Crystal & Space group & Functional & Remark & Result \\
\hline
Fr$_2$Rb$_2$Cu$_3$AgTe$_4$ & Cm, #8 & SCAN+rVV10 & - & hole conductivity effective mass (directional harmonic mean) 0.161 m₀ \\
NiO2F2 & P-1 & TASK & doubtful & hole conductivity effective mass (directional harmonic mean) 4.685 m₀ \\
Li$_8$Po$_3$Te & Pm$\bar{3}$m, #221 & PBEsol & - & hole conductivity effective mass (directional harmonic mean) 0.360 m₀; Voigt–Reuss–Hill shear modulus 16.34 GPa; polycrystalline Young's modulus (Hill) 40.16 GPa; highest Γ-point phonon frequency of the simulation cell 380.9 cm-1; formation energy referenced to the Fm$\bar{3}$m phases of Li$_2$Po and Li$_2$Te 1.546 meV per atom; Poisson's ratio (Voigt–Reuss–Hill average) 0.229 \\
Li2CuSbS4 & I-4 & PBEsol & - & hole conductivity effective mass (directional harmonic mean) 0.655 m₀; Voigt–Reuss–Hill shear modulus 17.00 GPa; polycrystalline Young's modulus (Hill) 44.86 GPa; highest Γ-point phonon frequency of the simulation cell 386.8 cm-1; formation energy referenced to the I$\bar{4}$2m phases of Cu$_3$SbS$_4$ and Li$_3$SbS$_4$ 1.141 meV per atom; Poisson's ratio (Voigt–Reuss–Hill average) 0.320 \\
LuInOSe$_2$ & P4/nmm, #129 & mTASK & doubtful & hole conductivity effective mass (directional harmonic mean) 0.960 m₀ \\
FrCsAgInCl$_6$ & F$\bar{4}$3m, #216 & WC & doubtful & hole conductivity effective mass (directional harmonic mean) 0.663 m₀ \\
NaAgLi$_2$ZrO$_4$ & Cm, #8 & PBEsol & doubtful & hole conductivity effective mass (directional harmonic mean) 2.644 m₀ \\
KB$_3$S$_5$ & P1, #1 & LDA & doubtful & hole conductivity effective mass (directional harmonic mean) 4.551 m₀ \\
Li$_3$PSe$_4$ (lithium tetraselenophosphate) & I$\bar{4}$2m, #121 & optPBE-vdW & - & hole conductivity effective mass (directional harmonic mean) 1.060 m₀; Voigt–Reuss–Hill shear modulus 10.78 GPa; polycrystalline Young's modulus (Hill) 28.69 GPa; C$_{11}$ 40.49 GPa; C$_{12}$ 20.97 GPa \\
HfZrTiTeS$_5$ & P1, #1 & rVV10 & - & hole conductivity effective mass (directional harmonic mean) 0.409 m₀; highest Γ-point phonon frequency of the simulation cell 312.8 cm-1; formation energy referenced to the P312 phases of HfZrTiS$_6$ and HfZrTiTe$_6$ 10.66 meV per atom \\
Tl2PbI2Cl2 & Cm & MVS & - & hole conductivity effective mass (directional harmonic mean) 1.016 m₀ \\
B$_5$N$_3$PAs & Imm2, #44 & revTPSS & doubtful & hole conductivity effective mass (directional harmonic mean) 0.252 m₀ \\
Zn3CdBi2P2N8 & P1 & vdW-DF-cx & doubtful & hole conductivity effective mass (directional harmonic mean) 0.516 m₀ \\
Rb$_3$K$_3$TeS$_2$Se$_3$ & R3, #146 & r2SCAN & - & hole conductivity effective mass (directional harmonic mean) 2.175 m₀; highest Γ-point phonon frequency of the simulation cell 359.9 cm-1; formation energy referenced to the P3m1 phases of RbKTeSe and RbKSSe 6.637 meV per atom \\
Be4SiC3N8 & C2 & mBJ & - & hole conductivity effective mass (directional harmonic mean) 1.924 m₀ \\
YGe$_2$TaO$_8$ & I$\bar{4}$m2, #119 & r²SCAN+D3(BJ) & - & hole conductivity effective mass (directional harmonic mean) 2.682 m₀ \\
KNaLi$_2$Te$_2$ & P4mm, #99 & WC & - & hole conductivity effective mass (directional harmonic mean) 0.543 m₀ \\
BaPbSO6 & P312 & r2SCAN & doubtful & hole conductivity effective mass (directional harmonic mean) 4.614 m₀ \\
Ca$_2$CdTe$_2$S & Immm, #71 & optB88-vdW & - & hole conductivity effective mass (directional harmonic mean) 0.493 m₀ \\
Al$_4$P$_3$As & P$\bar{4}$m2, #115 & TASK & - & hole conductivity effective mass (directional harmonic mean) 0.365 m₀ \\
Sr3CaPb2Sn2O12 & P1 & r2SCAN & - & hole conductivity effective mass (directional harmonic mean) 2.700 m₀; highest Γ-point phonon frequency of the simulation cell 669.7 cm-1; formation energy referenced to the P21/c phases of Sr$_2$PbSnO$_6$ and Ca$_2$PbSnO$_6$ 6.440 meV per atom \\
BaSiTe$_3$ & C2/m, #12 & r2SCAN & - & hole conductivity effective mass (directional harmonic mean) 0.508 m₀ \\
Mg$_2$GeSiAs$_4$ & I$\bar{4}$, #82 & AK13 & - & hole conductivity effective mass (directional harmonic mean) 0.358 m₀ \\
BaSrCa$_2$O$_4$ & P4/mmm, #123 & AM05 & doubtful & hole conductivity effective mass (directional harmonic mean) 0.802 m₀ \\